According to HSE06 hybrid DFT, PbAl₆P₆Se₂S₂₄ (P1) has a computed least direct gap of 2.29 eV.